First-principles data

## hydroxylated monoclinic HfO2(-111) surface (2.3 terminal OH/nm², 2.3 bridging OH/nm²), surface Hf atom (bonded to 6 O, and to Cl of the adsorbate; 1.8 Å below the adsorbate-free surface's top heavy atom; one of 2 alike) beside intact adsorbed SiMeCl3, θ = 0.76 nm⁻²
HSE06 ΔSCF on r2SCAN+rVV10 geometries results
remark: its lab check passed, but had no case like this; its calibration, in a metal, may not carry over; at best metastable, as a reacted form is lower; less sure for a transition metal in a compound
BE(Hf 4f7/2) relative to E_vac of the surface prior to adsorption (single-line experimental calibration): 21.38 eV